## NiSi/InAlAs2(001)
r2SCAN results
energy per unit interface area: 1.28 J/m2

## WC/GaAs(110)
r2SCAN results
energy per unit interface area: 2.65 J/m2

## Ir/AlGaAs2(110)
r2SCAN results
energy per unit interface area: 0.848 J/m2

## VSi2 on ZnTe(110)
r2SCAN results
energy per unit interface area: 1.72 J/m2

## Hf5Si3/Si(111)
r2SCAN results
energy per unit interface area: 1.06 J/m2

## TiAl on CdTe(001)
r2SCAN results
energy per unit interface area: 0.503 J/m2

## PtGe on AlP(001)
r2SCAN results
energy per unit interface area: 0.689 J/m2

## HfSi/ZnS(110)
r2SCAN results
energy per unit interface area: -0.292 J/m2

## NiGe/ZnS(001)
r2SCAN results
energy per unit interface area: 1.37 J/m2

## Ti on InGaAs2(110)
r2SCAN results
energy per unit interface area: -0.917 J/m2

## Na/In2AsP(110)
r2SCAN results
energy per unit interface area: -0.888 J/m2

## Mg/GaSb(110)
r2SCAN results
energy per unit interface area: 0.0580 J/m2

## Ru2Si/CdS(0001)
r2SCAN results
energy per unit interface area: 1.40 J/m2

## Sm on Cd2SeTe(001)
r2SCAN results
energy per unit interface area: -2.83 J/m2

## Nb on GaAs(110)
r2SCAN results
energy per unit interface area: -0.182 J/m2

## Ho on BeTe(110)
r2SCAN results
energy per unit interface area: -2.17 J/m2

## Cu/InAs(110)
r2SCAN results
energy per unit interface area: 1.02 J/m2

## ZrSi2 on AlGaSb2(001)
r2SCAN results
energy per unit interface area: 0.438 J/m2

## MnSi/Ge(110)
r2SCAN results
energy per unit interface area: 1.53 J/m2

## HfGe/SiGe(100)
r2SCAN results
energy per unit interface area: 1.36 J/m2

## Zr on SiGe(001)
r2SCAN results
energy per unit interface area: -2.12 J/m2

## MoSi2/AlSb(001)
r2SCAN results
energy per unit interface area: 1.96 J/m2

## Zn/Si(100)
r2SCAN results
energy per unit interface area: 0.855 J/m2

## NiSi2 on AlAs(001)
r2SCAN results
energy per unit interface area: 0.901 J/m2